1. HfTa2C [Cmmm], +3% axial strain in the [100] direction: SG4 DOS near EF (about ±0.2 eV) 0.515 states/eV per atom, average Fermi velocity 4.163 10⁵ m/s, energy relative to the unstrained structure 13.55 meV per atom, tension-positive uniaxial stress 9.009 GPa
2. TiMnCoGa [F-43m], -2.4% biaxial strain in the (001) plane, other dimensions held: AM05 DOS near EF (about ±0.2 eV) 1.018 states/eV per atom, average Fermi velocity 1.375 10⁵ m/s, spin polarization ratio near the Fermi energy -87.12 %, maximum spin magnetic moment on a single atom 0.798 μB
3. AgSnGe2Te4 [P2/m], +1.5% axial strain in the [010] direction: DFT (PBEsol) DOS near EF (about ±0.2 eV) 0.441 states/eV per atom, energy relative to the unstrained structure 1.155 meV per atom, tension-positive uniaxial stress 0.860 GPa
4. In4NPAs2 [P3m1], at 1 gigapascals: r2SCAN+D3(BJ) DOS near EF (about ±0.2 eV) 0.079 states/eV per atom
5. La2Rh3Hg [R-3m]: DFT (PBEsol) DOS near EF (about ±0.2 eV) 0.700 states/eV per atom, polycrystalline shear modulus in the Voigt-Reuss-Hill approximation 40.98 GPa, Young's modulus E in the Hill approximation 111.3 GPa, stiffness matrix element C11 191.3 GPa, stiffness matrix element C12 81.69 GPa, stiffness matrix element C13 106.1 GPa
6. Cr2TiTe2Se2 [Cm], -1.5% axial strain along [100] at fixed cross-section: DFT (r2SCAN) DOS near EF (about ±0.2 eV) 0.325 states/eV per atom, spin polarization ratio near the Fermi energy 46.45 %, maximum spin magnetic moment on a single atom 3.211 μB
7. W2B3 [Cmcm], with the lattice vectors of Cr2B3: SCAN+rVV10 DOS near EF (about ±0.2 eV) 0.295 states/eV per atom
8. Zr3B2 [P4/mbm]: DFT (LDA) DOS near EF (about ±0.2 eV) 1.034 states/eV per atom
9. Sr3Zn2Sn2 [Immm], ε_biax = +3% in the (001) plane: BEEF-vdW DOS near EF (about ±0.2 eV) 0.415 states/eV per atom, energy relative to the unstrained structure 10.85 meV per atom, average of the two in-plane principal stresses (tension taken as positive) 1.818 GPa
10. Ti2TaAl3 [Cmmm], -3.6% axial strain in the [100] direction: DFT (LDA) DOS near EF (about ±0.2 eV) 0.714 states/eV per atom
11. Y4PdCu2Zn [R-3m]: DFT (PBEsol) DOS near EF (about ±0.2 eV) 0.612 states/eV per atom, polycrystalline shear modulus in the Voigt-Reuss-Hill approximation 36.94 GPa, Young's modulus E in the Hill approximation 96.11 GPa, stiffness matrix element C11 130.6 GPa, stiffness matrix element C12 57.33 GPa, stiffness matrix element C13 53.40 GPa
12. HfTiRh6 [P4/mmm], +2.4% (001) biaxial strain, out-of-plane dimension fixed: DFT (r2SCAN) DOS near EF (about ±0.2 eV) 0.912 states/eV per atom, energy relative to the unstrained structure 26.79 meV per atom, average of the two in-plane principal stresses (tension taken as positive) 11.53 GPa
13. Ca2IrNi3P4 [P-4m2], at 8 GPa: hybrid DFT (HSE06) DOS near EF (about ±0.2 eV) 0.322 states/eV per atom
14. VH4 [C2/c], with the lattice vectors of SnH4: rev-vdW-DF2 DOS near EF (about ±0.2 eV) 0.990 states/eV per atom, spin polarization ratio near the Fermi energy 100 %, maximum spin magnetic moment on a single atom 1.048 μB
15. XeBr4 [I4/m], at 4 gigapascals: rVV10 DOS near EF (about ±0.2 eV) 0.205 states/eV per atom, polycrystalline shear modulus in the Voigt-Reuss-Hill approximation 16.71 GPa, Young's modulus E in the Hill approximation 43.59 GPa, stiffness matrix element C11 86.37 GPa, stiffness matrix element C12 35.85 GPa, stiffness matrix element C13 11.97 GPa
16. LuZrFeGe2 [C2/m]: hybrid DFT (HSE06) DOS near EF (about ±0.2 eV) 0.422 states/eV per atom